r2SCAN+rVV10 predicts that the band of the rock of CH3 bonded to N (the highest in wavenumber of 3 such; 3 modes per cell) at the reacting site after the step O-SiMe3* + Sn(NMe2)4 → O-Sn(NMe2)3* + SiMe3(NMe2) (earlier: SiMe3(NMe2) binds at O-H and loses NMe2 as HNMe2) on OH-terminated α-cristobalite SiO2(101) with 4.9 single Si-OH groups per nm² (in-plane cell area of 1.6 nm²) (remark: such values missed their lab check in r2SCAN+rVV10; the product may have lower forms) has a harmonic wave number of the lowest-energy mode in the band of 1244 cm-1, a highest harmonic normal-mode frequency within the band of 1263 cm-1, a harmonic infrared absorption frequency for surface-normal polarisation of 1253 cm-1 and a harmonic frequency ω as probed by a surface-parallel IR field of 1261 cm-1.